DFT results

PBE+D3 gives orthorhombic perovskite MgGeO3 (+3% [001] uniaxial strain, lateral dimensions fixed) a hole mass (harmonic mean over directions) of 1.227 m_e, an energy relative to the unstrained cell of 8.115 meV/atom and a uniaxial stress, positive in tension of 8.585 GPa. PBEsol gives a 2D sheet of HfZrTiS6 a hole mass (harmonic mean over directions) of 0.213 m_e. optB88-vdW predicts that YSc2InN4 (space group R-3m, rhombohedral) (-3.6% strain applied along the [0001] axis) has a hole mass (harmonic mean over directions) of 0.605 m_e. LDA predicts that YInGa2O6 (space group P-3m1, trigonal) has a hole mass (harmonic mean over directions) of 1.896 m_e.